Computed values

C6H12N2PdS4 (P-1) by rVV10 (remark: doubtful) → electron effective mass m* 5.25 m0